Calculated properties

## hydroxylated MgO(111) (13.1 bridging OH/nm²) after OH → Cl exchange at 9.8 sites per nm², reaction OH(surface) + HCl(g) → Cl(surface) + H2O(g), simulation cell with a 0.92 nm² cross-section parallel to the surface
r2SCAN+rVV10 results
remark: not checked against measurements; a rebuilt layer, which a real surface needn't reach; this coverage is unstable against its neighbours, or a lower structure was missed
average reaction energy from zero to this coverage: 0.41 eV
average reaction energy from 6.6 per nm² to this coverage: 0.88 eV

## gas-phase reaction BCl2(NHtBu) → BCl2(NH2) + Me2C=CH2
ωB97M(2)//PBE0-D3(BJ) results
remark: not checked against measurements
single-step barrier height in enthalpy at 298 K: 303.3 kJ mol⁻¹

## gas-phase dissociation Zr(vinyl)(OMe)3⁻ → Zr(OMe)3⁻ + C2H3
ωB97M-V//ωB97X-D3(BJ) results
remark: not checked against measurements; the ion is at best metastable
ΔE of dissociation at 0 K: 2.88 eV

## clean (110) surface of tungsten, full inhibitor layer of thiophene (bound by thiophene → C4H4S*), A = 1.48 nm², θ = 2.7 molecules nm⁻²
rev-vdW-DF2//r2SCAN+rVV10 results
remark: r2SCAN+rVV10 missed its lab check on layers' densities and losses
mean reaction energy, ΔE_rxn, per molecule: -3.84 eV
reaction energy of putting back the most weakly held molecule: -3.08 eV

## 4H-carborundum (P63mc, No. 186), Os_Si, at the h site of Si, total magnetic moment 0 μ_B for q = 0 and 1 μ_B for q = -1
hybrid DFT (HSE06) results
acceptor ionization energy (0/−): 2.81 eV
(0/−) CTL below the CBM: 0.34 eV

## a free-standing (100) film of 6 cation layers cut from polar orthorhombic (Pca21) ZrO2, polar axis c, with 1 × (O replaced by 2 F) on each face per 26 Å² cell
r2SCAN+rVV10 results
remark: not checked against measurements
out-of-plane distance between metal-ion layers 1 and 2, numbered from each free surface and averaged over the two: 2.647 Å
out-of-plane distance between metal-ion layers 2 and 3, numbered from each free surface and averaged over the two: 2.643 Å
out-of-plane distance between metal-ion layers 3 and 4, numbered from each free surface and averaged over the two: 2.641 Å

## NH2/NH-terminated amorphous Si3N4 (4.3 NH2/nm², 4.3 NH/nm²), reaction NH2* + benzaldehyde → N=C7H6* + H2O, lateral cell area 1.16 nm², under 10 Pa of gas
transition-state theory on r2SCAN+rVV10 results
remark: this method missed its lab check on sticking probabilities; its edge-sharing tetrahedra may be unusually reactive; one patch of a glass that a learned potential made; the saddle may be that of another motion; the slab has a lower form; with estimated vibrations
log₁₀ of the net reaction rate per surface site (s⁻¹) at 150 °C, side reactions ignored: -13.0
log₁₀ of the net reaction rate per surface site (s⁻¹) at 250 °C, side reactions ignored: -11.2
log₁₀ of the net reaction rate per surface site (s⁻¹) at 350 °C, side reactions ignored: -9.9
log₁₀ of the net reaction rate per surface site (s⁻¹) at 450 °C, side reactions ignored: -8.9

## elementary step TaCl5(ads) + H(ads) → TaCl4(ads) + HCl(ads) on the Al-terminated (110) surface of Al3Ta
optB88-vdW//rev-vdW-DF2 results
remark: this method puts whole depositions too far uphill; the program warned about an electronic state
reaction energy E_rxn, non-interacting separate adsorbates: 0.41 eV

## CuAu-I ordered InGaAs2 (P-4m2), vacancy of As, In and Ga in alternate (001) planes (the real alloy is mostly random), charge +1, atom: In with 3 As at 2.68 to 2.75 Å and 1 In at 3.04 Å, 2.1 Å from the defect
r2SCAN ΔSCF results
remark: such values missed their lab check, which had only other elements; one k-point can split like atoms by about 0.3 eV
In 3d core-level binding energy shift from the defect-free crystal: 0.13 eV
initial-state In 3d binding-energy shift with respect to the pristine crystal: 0.24 eV
final-state contribution to the In 3d core-level shift relative to the perfect crystal: -0.11 eV

## amorphous mixed oxide of indium, gallium and zinc in the atomic proportions 5:1:6, Zn atom (bonded to 5 O; to 4 O without the defect; 3.63 Å from the defect) at an O vacancy (charge 0; the missing O was bonded to 1 In and 3 Zn; nearest metals In at 1.5 Å, Zn at 1.5 Å, Zn at 2.4 Å, Zn at 2.9 Å and In at 3.5 Å)
DFT (r2SCAN) results
remark: such values missed their lab check; a learned potential made the glass; it may ionize in a larger cell
⁶⁷Zn quadrupole coupling C_Q (eQV_zz/h): 15.4 MHz
asymmetry ηQ of the quadrupole coupling tensor: 0.29

## O_i in low-density a-InGaZnO4 (ρ = 5.24 g/cm³), average over sites, Fermi energy at the conduction band bottom, with respect to ½O2
DFT (r2SCAN) results
remark: a learned potential made the glass; not checked against measurements, and a related check on crystals missed
energy of formation for charge state 0: 0.76 eV
energy of formation for charge state -2: -1.01 eV

## 180° domain wall on the (010) plane of Pca2_1 HfO2, with the tetragonal pattern reversed and the polar layers shifted by half a cell, at -1% biaxial strain across the polar axis
LDA on r2SCAN+rVV10 geometries results
remark: not checked against measurements; the cell's two walls differ; a lower form on the path isn't counted
domain wall formation energy per unit area: 340.1 mJ/m²
areal energy barrier for the whole domain wall to move by one step, oxygen not leaving its cation tetrahedron: 513.3 mJ/m²